Computed values

At the RPBE level, PbGeSi (P3m1) (with the lattice vectors of SnGeSi) shows a calculated band gap of 0.00 eV.

According to GFN1-xTB (tight binding), Si3CGe2 (P3m1) ((10-10) plane strained biaxially by -1.5%, remaining dimensions unchanged) has an average DOS within approximately ±0.2 eV of the Fermi level of 0.087 states/eV per atom, a strain-induced change in total energy of 5.815 meV/atom and an average in-plane stress (tensile positive) of -3.426 GPa.

According to PBE, FeGa2Te4 (P-42m) (-1% biaxial strain in the (001) plane) has a magnetization M of 0.00 μB per atom.

According to r2SCAN, rock salt lithium chloride (Fm-3m) (at a pressure of 3 GPa) has a hole effective mass m_h* harmonically averaged over directions of 1.251 m_0 and a temperature of fusion (T_fus) of 1359 K. Experiment gives LiCl (cubic, Fm-3m) at ambient pressure a melting point of 614 °C.